{"formula": "Fe4As3PSe4", "sg": "P-1", "case": "P-1 order with 50% unlike pairs", "xc": "DFT (PBEsol)", "formation energy from the elements [eV/atom]": -0.4}
{"formula": "platinum silver palladium silicide (Pt₄AgPdSi₂)", "sg": "No. 8", "xc": "DFT-LDA", "remark": "doubtful: it includes the strain energy of another functional's geometry", "formation energy from the elements [eV/atom]": -0.4}
{"formula": "PbGeBr4", "sg": "C2", "xc": "r2SCAN+rVV10+SOC", "formation energy from the elements [eV/atom]": -0.9}
{"formula": "intermetallic Ag₇Al", "sg": "No. 2", "xc": "r2SCAN meta-GGA", "formation energy from the elements [eV/atom]": 0.0}
{"formula": "intermetallic RePd₅Pb", "sg": "No. 123", "xc": "vdW-DF-C09", "remark": "doubtful: it includes the strain energy of another functional's geometry", "formation energy from the elements [eV/atom]": 0.1}
{"formula": "Cs4PtO4", "sg": "C2/m", "xc": "MACE-MPA-0 (machine-learned potential)", "formation energy from the elements [eV/atom]": -1.2}
{"formula": "intermetallic CuPt", "sg": "No. 51", "xc": "TM", "formation energy from the elements [eV/atom]": -0.1}
{"formula": "copper chromium iodide (Cu₂CrI₆)", "sg": "No. 146", "xc": "rev-vdW-DF2", "formation energy from the elements [eV/atom]": -0.5}